Q: What does HSE06 on r2SCAN geometries give for an O atom (bonded to 2 In and 1 Zn; 3.51 Å from the defect) at an O vacancy (charge +2; the missing O was bonded to 2 Ga and 2 Zn; nearest metals Ga at 2.1 Å, Zn at 2.2 Å, Zn at 2.3 Å, Ga at 2.4 Å and In at 3.4 Å) in amorphous InGaZnO4 quenched at 3 K/ps (remark: such values missed their lab check; a learned potential made the glass)?
A: The ¹⁷O quadrupolar coupling constant C_Q is 5.60 MHz.

Task: estimate the HSE06 hybrid DFT result for V_O near the SiO2/4H-SiC interface, polar (0001) and (000-1) faces (3.5 Å into the amorphous SiO2 from interface 1, the Si face, (0001), of 4H-SiC against SiO2, total charge 0, reaction: Si-Si + HF → Si-F + H-Si) (remark: one path at one site in one model; only one step of a longer route, starting from an intermediate; not checked against measurements).
Answer: forward activation energy 0.83 eV, reverse energy barrier 3.39 eV and ΔE_rxn -2.56 eV

Q: What does r2SCAN+rVV10 with spin–orbit coupling give for tantalum occupying one tungsten site in a single layer of 2H-WS2 in vacuum with both in-plane lattice constants expanded by 2% (remark: such values missed their lab check)?
A: The ε(+/0) − Ev is -0.28 eV, the Ec − ε(+/0) is 1.71 eV, the defect level ε(+1/0) with respect to the vacuum level is -6.07 eV, the ε(0/-) − Ev is 0.51 eV, the Ec − ε(0/-) is 0.92 eV and the defect level ε(0/-1) with respect to the vacuum level is -5.29 eV.

Task: estimate the r2SCAN on HSE06 geometries result for a pair made of a calcium atom occupying an aluminum lattice site and a hafnium atom occupying an aluminum lattice site in alpha-alumina (charge -1, spin 1/2, about C3 symmetry, nucleus: O with 3 Al at 1.83 to 1.97 Å and 1 Hf at 2.06 Å, 2.06 Å from the atom with the most spin, mean of 3 alike).
Answer: oxygen-17 quadrupole coupling constant (QCC) 2.58 MHz and N↑ − N↓ in the atom's Voronoi cell 0.041 electrons

Q: What does HSE06 on r2SCAN geometries give for a Ga atom (bonded to 4 O; 3.25 Å from the defect) at an O vacancy (charge +2; the missing O was bonded to 3 Ga; nearest metals Ga at 1.6 Å, Ga at 2.5 Å, Ga at 2.7 Å, Ga at 3.2 Å and Ga at 3.3 Å) in Ga2O3 (amorphous) (remark: such values missed their lab check; a learned potential made the glass)?
A: The ⁷¹Ga quadrupole coupling C_Q (eQV_zz/h) is 11.8 MHz.

Task: estimate the optB88-vdW on rev-vdW-DF2 geometries result for an ordered monolayer of the carboxylic acid C11H5F17O2 (R-COOH → RCOO* + ½ H2, R = 1H,1H,2H,2H-perfluorodecyl) on unmodified cobalt (0001) (3.81 molecules per nm², 2 per cell) (remark: not checked against measurements; uncertain by about 0.2 μB).
Answer: adsorption-induced change in the spin magnetic moment of the ferromagnetic slab -0.1 μB per molecule

Task: estimate the DD-r2SCAN result for As on B's site next to Be on B's site in cubic BAs (space group F-43m) (in its lowest form at each charge) (remark: not checked against measurements).
Answer: ε(+/0) − Ev 1.16 eV, linear pressure coefficient of ε(+1/0) − E_VBM 5 meV/GPa and rate of change with pressure of EC − ET for the (+1/0) level -12 meV/GPa

Task: estimate the r2SCAN+rVV10//rev-vdW-DF2 result for Mo(PF3)2* → Mo(PF3)* + PF3* on the Mo/Si-terminated tetragonal MoSi2(110) surface (remark: the same calculation in rev-vdW-DF2 missed its lab check; a ligand is bound by another atom than usual; no saddle was found on the path).
Answer: top of the proposed energy profile, referenced to the adsorbed reactant 0.15 eV

Task: estimate the PBE0-D3(BJ) on r2SCAN+rVV10 geometries result for the reaction Zn-O + H2 → Zn-H + H-O of one molecule with one Zn-O bond in amorphous phase of Zn2SiO4 (at one 2.01 Å bond picked for a low product, with the attacked Zn bonded to 5 O, and the leaving O to 1 Si and 2 Zn at angles of 95° and 140° to the bond) (remark: a learned potential made the glass; reducing the cations instead may be far more favourable).
Answer: calculated transition-state band gap at Γ 4.93 eV and calculated Eg (supercell, Γ, product state) 4.91 eV

Task: estimate the HISS result for interstitial H near the interface of amorphous Al2O3 on monolayer WSe2 (0.4 Å into the monolayer WSe2 from interface 2, bonded to 1 O at charge +1, bonded to 1 Al at charge -1) (remark: one site in one model; includes a wider rearrangement of the stack; not converged with the cell's size; its depth differs with its charge; the same calculation in HSE06 missed its lab check).
Answer: energy separation from the monolayer WSe2 VBM up to the (+1/-1) transition level 1.38 eV

Q: What does r2SCAN+rVV10 give for one H2 molecule in amorphous phase of Zr2Al2O7 (at one cell's bottleneck, in a ring of 2 Al, 3 Zr and 5 O atoms, centred 1.23 Å from the nearest atom of the undisturbed glass, closest contact H to O 1.71 Å, at the transition state) (remark: a learned potential made the glass; bonds of the glass change; for the intact gas, which may also react with the glass; one of the path's saddles is unconfirmed, so the barrier may be too low; a lower path may be missing)?
A: The net charge of the molecule from Bader analysis is -0.05 e, the molecular bond distance d_mol is 0.755 Å, the maximum displacement magnitude among the glass matrix atoms is 1.11 Å, the glass-network distortion energy ΔE_dist is 1.13 eV and the residual strain energy after gas removal is 0.06 eV.

Task: estimate the HISS result for Si on Hf's site next to a vacancy of O in monoclinic HfO2 (space group P21/c) (on the O site with 3 Hf neighbours at a mean 2.08 Å, net spin 1 μB at charge -1 and 0 μB at charge -2) (remark: the host also self-traps holes; such values missed their lab check).
Answer: classical (Franck-Condon) emission energy for radiative hole capture at charge -2 5.11 eV